First-principles data

Compound, Symmetry, System, Method, Remark, Result
Ti₃SiC₂, P6₃/mmc, "Ge at the Ti position, the lowest of the inequivalent sites", optB86b-vdW on r2SCAN geometries, not checked against measurements, solution energy of Ge relative to bulk Ge and bulk Ti 4.68 eV
VN, P6̄m2, Ag at the N position, optB86b-vdW on r2SCAN geometries, not checked against measurements, E_sol(Ag) vs. bulk Ag and N₂ 11.83 eV